WC predicts that La2RuAlO6 (space group I4/m) (remark: doubtful: it includes the strain energy of another functional's geometry) has a formation energy of -2.76 eV/atom.
vdW-DF2 gives GeNiPdSi (space group No. 31) (remark: doubtful: it includes the strain energy of another functional's geometry) a formation energy of 0.03 eV/atom.
MACE-MPA-0 (machine-learned potential) predicts that TaNbSe$_{5}$ (tantalum niobium selenide) (space group No. 10) has a formation energy of -0.42 eV/atom.
GGA-PBE gives InS (space group F-43m) (remark: doubtful: it includes the strain energy of another functional's geometry) a formation energy of -0.26 eV/atom. As measured, InS (Pnnm) has a formation enthalpy of -138.1 kJ/mol (298.15 K).